First-principles data

Task: estimate the LAK on r2SCAN geometries result for a Ga atom (bonded to 5 O; 3.55 Å from the defect) at an O vacancy holding two H (charge +2; as one H on metal and a hydroxyl; the missing O was bonded to 2 In and 1 Ga; nearest metals Ga at 1.8 Å, In at 2.4 Å, Zn at 2.9 Å, In at 3.0 Å and In at 3.7 Å) in amorphous InGaZnO<sub>4</sub> cooled from the melt at 270 K/ps (remark: such values missed their lab check; a learned potential made the glass).
Answer: quadrupole coupling C_Q of ⁷¹Ga 7.2 MHz

Task: estimate the LAK on r2SCAN geometries result for a Ga atom (bonded to 4 O; 2.78 Å from the defect) at interstitial H (charge +1; as a hydroxyl; nearest metals Ga at 2.4 Å, Ga at 2.5 Å, Ga at 2.8 Å, Ga at 3.3 Å and Ga at 3.3 Å) in amorphous Ga2O3 (remark: such values missed their lab check; a learned potential made the glass; includes a lasting rearrangement of the glass).
Answer: quadrupole coupling C_Q of ⁷¹Ga 14.1 MHz

Q: What does DFT (r2SCAN) give for a Ga atom (bonded to 4 O; 2.55 Å from the defect) at interstitial H (charge -1; as a hydroxyl; nearest metals In at 2.4 Å, In at 2.5 Å, Ga at 2.6 Å, Zn at 2.7 Å and Zn at 2.8 Å) in amorphous indium gallium zinc oxide with an atomic ratio of In:Ga:Zn = 3:1:2 (remark: such values missed their lab check; a learned potential made the glass; metals trap two of the electrons, and in HSE06 such forms are almost never as stable as charge +1)?
A: The quadrupole coupling C_Q of ⁷¹Ga is -12.4 MHz and the field-gradient asymmetry η is 0.42.

Task: estimate the DFT (r2SCAN) result for a Ga atom (bonded to 4 O; 3.64 Å from the defect) at an O vacancy holding one H (charge +1; as H on metal; the missing O was bonded to 2 In and 1 Ga; nearest metals Ga at 1.7 Å, In at 2.2 Å, In at 2.3 Å, Zn at 2.7 Å and Zn at 3.5 Å) in amorphous indium gallium zinc oxide with an atomic ratio of In:Ga:Zn = 4:2:3 (remark: such values missed their lab check; a learned potential made the glass).
Answer: quadrupole coupling C_Q of ⁷¹Ga 12.8 MHz and field-gradient asymmetry η 0.45

Q: What does LAK on r2SCAN geometries give for a Ga atom (bonded to 4 O; 3.86 Å from the defect) at an O vacancy (charge +2; the missing O was bonded to 2 In and 1 Ga; nearest metals In at 2.0 Å, In at 2.4 Å, Ga at 2.6 Å, Ga at 3.0 Å and Ga at 3.4 Å) in amorphous indium gallium zinc oxide with an atomic ratio of In:Ga:Zn = 3:2:1 (remark: such values missed their lab check; a learned potential made the glass; the sign means little, as η is near 1)?
A: The quadrupole coupling C_Q of ⁷¹Ga is -28.9 MHz.

Q: What does r2SCAN with semicore states give for a Ga atom (bonded to 5 O at 1.87 to 2.00 Å) (the higher in coupling of 2 such) in amorphous indium gallium zinc oxide with an atomic ratio of In:Ga:Zn = 1:3:2 (defect-free, quenched sample 7) (remark: such values missed their lab check; a learned potential made the glass)?
A: The quadrupole coupling C_Q of ⁷¹Ga is -8.0 MHz.

Task: estimate the LAK on r2SCAN geometries result for a Ga atom (bonded to 5 O; 3.86 Å from the defect) at interstitial H (charge +1; as a hydroxyl; nearest metals Zn at 2.5 Å, In at 2.6 Å, Ga at 2.6 Å, In at 2.7 Å and In at 3.0 Å) in amorphous indium gallium zinc oxide with an atomic ratio of In:Ga:Zn = 4:1:1 (remark: such values missed their lab check; a learned potential made the glass).
Answer: quadrupole coupling C_Q of ⁷¹Ga 15.1 MHz

Q: What does HSE06 on r2SCAN geometries give for a Ga atom (bonded to 6 O; to 5 O without the defect; 2.96 Å from the defect) at interstitial H (charge +1; as a hydroxyl; nearest metals In at 2.6 Å, Ga at 2.8 Å, In at 2.8 Å, Ga at 3.0 Å and Ga at 3.0 Å) in amorphous indium-gallium oxide (1:1 In:Ga) (remark: such values missed their lab check; a learned potential made the glass)?
A: The quadrupole coupling C_Q of ⁷¹Ga is -7.2 MHz.

Task: estimate the LAK on r2SCAN geometries result for a Ga atom (bonded to 4 O at 1.82 to 1.91 Å) (the lower in coupling of 2 such) in amorphous indium gallium zinc oxide with an atomic ratio of In:Ga:Zn = 1:2:1 (defect-free, quenched sample 1) (remark: such values missed their lab check; a learned potential made the glass).
Answer: quadrupole coupling C_Q of ⁷¹Ga 21.4 MHz

Q: What does r2SCAN with semicore states give for a Ga atom (bonded to 4 O at 1.80 to 1.87 Å) in amorphous In-Ga oxide (In:Ga = 1:5) (defect-free, quenched sample 2) (remark: such values missed their lab check; a learned potential made the glass)?
A: The quadrupole coupling C_Q of ⁷¹Ga is 19.2 MHz.

Task: estimate the DFT (r2SCAN) result for a Ga atom (bonded to 4 O at 1.84 to 1.89 Å) (the higher in coupling of 2 such) in amorphous indium gallium zinc oxide with an atomic ratio of In:Ga:Zn = 2:2:1 (defect-free, quenched sample 4) (remark: such values missed their lab check; a learned potential made the glass).
Answer: quadrupole coupling C_Q of ⁷¹Ga 11.7 MHz and field-gradient asymmetry η 0.39

Task: estimate the LAK on r2SCAN geometries result for a Ga atom (bonded to 4 O; 3.74 Å from the defect) at interstitial H (charge -1; as a hydroxyl; nearest metals Ga at 2.6 Å, In at 2.7 Å, In at 2.8 Å, In at 2.9 Å and Zn at 2.9 Å) in amorphous In-Ga-Zn oxide (In:Ga:Zn = 1:4:1) (remark: such values missed their lab check; a learned potential made the glass; metals trap two of the electrons, and in HSE06 such forms are almost never as stable as charge +1; includes a lasting rearrangement of the glass; the sign means little, as η is near 1).
Answer: quadrupole coupling C_Q of ⁷¹Ga -14.7 MHz

Task: estimate the LAK on r2SCAN geometries result for a Ga atom (bonded to 4 O; 3.75 Å from the defect) at an O vacancy holding one H (charge -1; as H on metal; the missing O was bonded to 2 Ga and 1 Zn; nearest metals In at 1.8 Å, Zn at 2.1 Å, Ga at 2.7 Å, In at 3.0 Å and Ga at 3.1 Å) in amorphous In-Ga-Zn oxide (In:Ga:Zn = 1:1:2) (remark: such values missed their lab check; a learned potential made the glass; it may ionize in a larger cell; metals trap two of the electrons, and in HSE06 such forms are almost never as stable as charge +1; the sign means little, as η is near 1).
Answer: quadrupole coupling C_Q of ⁷¹Ga 16.6 MHz

Q: What does HSE06 on r2SCAN geometries give for a Ga atom (bonded to 4 O; 3.54 Å from the defect) at interstitial H (charge +1; as a hydroxyl; nearest metals Ga at 2.4 Å, Ga at 2.5 Å, Ga at 2.5 Å, Zn at 2.6 Å and Zn at 2.7 Å) in amorphous gallium-zinc oxide (1:1 Ga:Zn) (remark: such values missed their lab check; a learned potential made the glass)?
A: The quadrupole coupling C_Q of ⁷¹Ga is -11.7 MHz.

Task: estimate the HSE06 on r2SCAN geometries result for a Ga atom (neighbours O at 1.90, 1.90, 1.97 and 2.09 Å; H at 1.56 Å; nearest metal Ga at 2.92 Å; 1.56 Å from the defect) at interstitial H (charge -1; as H on metal; nearest metals Ga at 1.6 Å, Ga at 2.5 Å, Ga at 2.8 Å, Ga at 3.0 Å and Ga at 3.3 Å) in amorphous gallium-zinc oxide (5:1 Ga:Zn) (remark: such values missed their lab check; a learned potential made the glass; usually not the lowest form at this charge).
Answer: quadrupole coupling C_Q of ⁷¹Ga -28.2 MHz and field-gradient asymmetry η 0.65

Q: What does LAK on r2SCAN geometries give for a Ga atom (bonded to 4 O; 3.20 Å from the defect) at interstitial H (charge -1; as a hydroxyl; nearest metals Ga at 2.4 Å, Zn at 2.5 Å, Zn at 2.6 Å, Zn at 2.7 Å and Ga at 2.9 Å) in amorphous indium gallium zinc oxide with an atomic ratio of In:Ga:Zn = 1:3:6 (remark: such values missed their lab check; a learned potential made the glass; metals trap two of the electrons, and in HSE06 such forms are almost never as stable as charge +1; includes a lasting rearrangement of the glass)?
A: The quadrupole coupling C_Q of ⁷¹Ga is -14.8 MHz.

Task: estimate the r2SCAN with semicore states result for a Ga atom (bonded to 4 O at 1.78 to 1.96 Å) in amorphous indium gallium zinc oxide with an atomic ratio of In:Ga:Zn = 3:1:1 (defect-free, quenched sample 3) (remark: such values missed their lab check; a learned potential made the glass).
Answer: quadrupole coupling C_Q of ⁷¹Ga 26.3 MHz